We ran DFT (PBE) on tetragonal magnesium cadmium telluride MgCdTe2 (I-42d, No. 122) and found that its density is 4.606 g/cm³, its mean distance to the nearest neighbour is 2.829 Å, its lattice constant a is 6.556 Å, its lattice constant c is 13.15 Å and its shortest distance from Cd to another atom is 2.868 Å.
We ran DFT (PBE) on L21 LaAg2In (+2.25% biaxial strain parallel to (110)) and found that its density is 8.017 g/cm³, its mean distance to the nearest neighbour is 3.095 Å, its shortest distance from La to its first shell of neighbours is 3.154 Å, its longest distance from La to its first shell of neighbours is 3.172 Å and its strain normal to the (110) plane is -2.368 %.
We ran DFT (PBEsol) on tetragonal barium calcium titanium oxide BaCaTi2O6 (P4/mmm, No. 123) (P4/mmm atomic arrangement with 67% mixed pairs) and found that its density is 5.140 g/cm³ and its mean distance to the nearest neighbour is 2.111 Å.
When LiInSnSb2 (P-4m2) is calculated with DFT (PBE), the density is 4.668 g/cm³, the mean distance to the nearest neighbour is 2.997 Å, the lattice constant a is 4.722 Å, the lattice constant c is 7.721 Å and the mean distance from the In site to its 4 nearest neighbours is 3.144 Å.
We ran DFT (PBEsol) on La4LiGaO8 (C2/m) and found that its density is 6.883 g/cm³, its mean distance to the nearest neighbour is 2.126 Å, its lattice constant a is 12.56 Å, its lattice constant b is 5.356 Å, its lattice constant c is 5.451 Å and its β of the conventional cell is 90.09 °.
When InS (orthorhombic, Pnnm) is measured, the density is 5.2 g/cm³ (298 K). When InS (C2/m) is calculated with PBE+D3(BJ), the density is 5.306 g/cm³, the mean distance to the nearest neighbour is 2.553 Å, the lattice constant a is 11.69 Å, the lattice constant b is 3.973 Å, the lattice constant c is 4.239 Å and the β of the conventional cell is 110.9 °.
When tetragonal indium aluminum oxide InAlO3 (I4/mcm, No. 140) is calculated with DFT (PBEsol), the density is 6.354 g/cm³, the mean distance to the nearest neighbour is 1.938 Å, the lattice constant a is 5.252 Å, the lattice constant c is 7.192 Å and the mean distance from the In site to its 12 nearest neighbours is 2.619 Å.
We ran DFT (PBEsol) on Li4SrSe2Br2 (P4/mmm) and found that its density is 3.205 g/cm³, its mean distance to the nearest neighbour is 2.609 Å, its lattice constant a is 4.489 Å, its lattice constant c is 11.13 Å and its mean distance from the Br site to its first shell of neighbours is 2.935 Å.
Experiment gives RhSe2 (pyrite, Pa-3) a density of 8.012 g/cm³ (powder, X-ray density). When hexagonal rhodium diselenide (RhSe2) (P63/mmc, No. 194) is calculated with PBE+D3(BJ), the density is 7.389 g/cm³, the mean distance to the nearest neighbour is 2.511 Å, the lattice constant a is 3.462 Å, the lattice constant c is 11.30 Å and the shortest distance from Rh to another atom is 2.511 Å.
We ran DFT (PBEsol) on tetragonal Pb2SSe (P4/mmm, No. 123) and found that its density is 8.050 g/cm³, its mean distance to the nearest neighbour is 3.002 Å, its lattice constant a is 4.249 Å, its lattice constant c is 6.004 Å and its shortest distance from Pb to another atom is 3.002 Å.
When NaAuBr3 (C2/m) is calculated with DFT (PBE), the density is 4.730 g/cm³, the mean distance to the nearest neighbour is 2.586 Å, the lattice constant a is 12.07 Å, the lattice constant b is 7.771 Å, the lattice constant c is 7.479 Å and the β of the conventional cell is 113.0 °.
Measurements on MoTe2 (P63/mmc) find a density of 7.7 g/cm³. When cubic molybdenum ditelluride (MoTe2) (Pa-3, No. 205) is calculated with rev-vdW-DF2, the density is 7.670 g/cm³, the mean distance to the nearest neighbour is 2.776 Å, the lattice constant a is 6.725 Å and the shortest distance from Mo to another atom is 2.776 Å.
We ran r2SCAN meta-GGA on triclinic Nb4As3P (P1, No. 1) (P1 atomic arrangement with 50% mixed pairs) and found that its density is 7.581 g/cm³, its mean distance to the nearest neighbour is 2.584 Å, its lattice constant a is 6.328 Å, its lattice constant b is 6.855 Å and its lattice constant c is 7.666 Å.
When cubic gallium aluminum nitride GaAl3N4 (P-43m, No. 215) (-1.6% biaxial strain parallel to (001)) is calculated with DFT (PBEsol), the density is 4.073 g/cm³, the mean distance to the nearest neighbour is 1.892 Å, the shortest distance from Al to its first shell of neighbours is 1.886 Å, the longest distance from Al to its first shell of neighbours is 1.886 Å and the strain normal to the (001) plane is 1.697 %.
We ran DFT (PBEsol) on In3Al (P4/mmm) and found that its density is 6.600 g/cm³, its mean distance to the nearest neighbour is 3.116 Å, its lattice constant a is 3.273 Å, its lattice constant c is 8.721 Å and its mean distance from the Al site to its 12 nearest neighbours is 3.133 Å.
We ran DFT (PBE) on tetragonal Mg5Se4Te (I-4m2, No. 119) and found that its density is 3.317 g/cm³, its mean distance to the nearest neighbour is 2.624 Å, its lattice constant a is 4.318 Å, its lattice constant c is 30.34 Å and its mean distance from the Mg site to its 4 nearest neighbours is 2.640 Å.
When Y2ScAlN4 (Cm) is calculated with r2SCAN meta-GGA, the density is 5.056 g/cm³, the mean distance to the nearest neighbour is 2.143 Å, the lattice constant a is 10.77 Å, the lattice constant b is 3.226 Å, the lattice constant c is 5.827 Å and the β of the conventional cell is 97.23 °.
Experimentally, NbO2 (I41/a) has a density of 5.9 g/cm³ (single crystal, 293 K). We ran DFT (PBEsol) on cubic niobium dioxide (NbO2) (Fm-3m, No. 225) and found that its density is 6.866 g/cm³, its mean distance to the nearest neighbour is 2.141 Å, its lattice constant a is 4.944 Å and its shortest distance from Nb to another atom is 2.141 Å.
We ran DFT (PBE) on Ba2ZrVS6 (P-3m1) and found that its density is 4.201 g/cm³, its mean distance to the nearest neighbour is 2.612 Å, its lattice constant a is 6.858 Å, its lattice constant c is 5.911 Å and its mean distance from the Ba site to its 9 nearest neighbours is 3.401 Å.
We ran DFT (PBEsol) on AuGaSn2O6 (R3) and found that its density is 8.327 g/cm³, its mean distance to the nearest neighbour is 2.051 Å, its lattice constant a is 5.437 Å, its lattice constant c is 14.02 Å and its mean distance from the Au site to its 3 nearest neighbours is 2.228 Å.
We ran DFT (PBEsol) on tetragonal lithium nickel copper oxide Li2NiCuO4 (I-4m2, No. 119) and found that its density is 5.056 g/cm³, its mean distance to the nearest neighbour is 1.916 Å, its lattice constant a is 3.989 Å, its lattice constant c is 8.262 Å and its mean distance from the Ni site to its 6 nearest neighbours is 1.954 Å.
When cubic NiPtCuAl intermetallic (F-43m, No. 216) is calculated with DFT (PBE), the density is 10.86 g/cm³, the mean distance to the nearest neighbour is 2.576 Å, the lattice constant a is 5.949 Å and the mean distance from the Pt site to its 8 nearest neighbours is 2.576 Å.
When tetragonal Hg5S2Se2Te (I-4m2, No. 119) is calculated with r2SCAN meta-GGA, the density is 7.661 g/cm³, the mean distance to the nearest neighbour is 2.651 Å, the lattice constant a is 4.386 Å, the lattice constant c is 30.48 Å and the mean distance from the Hg site to its 4 nearest neighbours is 2.673 Å.
As measured, LaBi (Fm-3m) has a = 6.61 Å (B1 (rock salt)). We ran DFT (PBEsol) on NaCl-type lanthanum bismuthide and found that its density is 8.188 g/cm³, its mean distance to the nearest neighbour is 3.280 Å, its lattice constant a is 6.559 Å and its mean distance from the Bi site to its 6 nearest neighbours is 3.280 Å.
We ran DFT (PBE) on Mg4ZrN4 (P-43m) (+0.5% biaxial strain in the (001) plane) and found that its density is 3.342 g/cm³, its mean distance to the nearest neighbour is 2.124 Å, its shortest distance from N to its first shell of neighbours is 2.108 Å, its longest distance from N to its first shell of neighbours is 2.181 Å and its strain normal to the (001) plane is -0.332 %.
We ran PBE+D3(BJ) on rhombohedral RbNaO8Br2 (R3m, No. 160) and found that its density is 2.578 g/cm³, its mean distance to the nearest neighbour is 1.840 Å, its lattice constant a is 5.729 Å, its lattice constant c is 26.94 Å and its mean distance from the Br site to its 4 nearest neighbours is 1.659 Å.
In the lab, unstrained AlAs (cubic, F-43m) shows a density of 3.76 g/cm³ (300 K). We ran DFT (PBE) on aluminum arsenide (AlAs) (+2.4% [001] uniaxial strain) and found that its density is 3.562 g/cm³, its mean distance to the nearest neighbour is 2.490 Å, its shortest distance from As to its first shell of neighbours is 2.490 Å, its longest distance from As to its first shell of neighbours is 2.490 Å and its mean transverse strain is -0.739 %.
In the lab, TiH2 (Fm-3m) shows a density of 3.752 g/cm³ (fcc) and a = 4.424 Å (δ (fcc), hydrogen-saturated, H/M = 2.0, XRD). When delta-TiH2 (Fm-3m) is calculated with r2SCAN meta-GGA, the density is 3.865 g/cm³, the mean distance to the nearest neighbour is 1.909 Å, the lattice constant a is 4.409 Å and the mean distance from the Ti site to its 8 nearest neighbours is 1.909 Å.
We ran DFT (PBEsol) on orthorhombic barium zirconium titanium oxide Ba2ZrTiO6 (Amm2, No. 38) and found that its density is 6.133 g/cm³, its mean distance to the nearest neighbour is 2.117 Å, its lattice constant a is 8.062 Å, its lattice constant b is 5.833 Å, its lattice constant c is 5.870 Å and its mean distance from the Zr site to its 6 nearest neighbours is 2.082 Å.
When tetragonal tungsten molybdenum oxide WMoO6 (P4/mmm, No. 123) (P4/mmm atomic arrangement with 67% mixed pairs) is calculated with r2SCAN meta-GGA, the density is 5.683 g/cm³ and the mean distance to the nearest neighbour is 1.898 Å.
We ran DFT (PBE) on VCoSi (F-43m) (+1% uniaxial strain along [001]) and found that its density is 5.741 g/cm³, its mean distance to the nearest neighbour is 2.349 Å, its shortest distance from Co to its first shell of neighbours is 2.349 Å, its longest distance from Co to its first shell of neighbours is 2.349 Å and its mean transverse strain is -0.285 %.
When monoclinic Al2SbBi (Pm, No. 6) (Pm atomic arrangement with 56% mixed pairs) is calculated with DFT (PBEsol), the density is 5.220 g/cm³, the mean distance to the nearest neighbour is 2.692 Å, the lattice constant a is 7.657 Å, the lattice constant b is 4.429 Å, the lattice constant c is 10.83 Å and the β of the conventional cell is 90.06 °.